- Li (space group Im-3m), neutral Li interstitial, 54-atom cell: PBE maximum host-atom displacement Δr_max 1.215 angstrom
- Si (space group Cmcm), neutral H interstitial, under +1% of biaxial strain in the (11-20) plane, 32-atom cell: PBEsol maximum host-atom displacement Δr_max 0.445 angstrom
- In2GaAlO6 (space group P-6m2), neutral Vac_O (next to 1 Al), 30-atom cell: PBE maximum host-atom displacement Δr_max 0.192 angstrom
- wolframite InTaO4 (space group P2/c), neutral Ta_i, 24-atom cell: PBE maximum host-atom displacement Δr_max 0.396 angstrom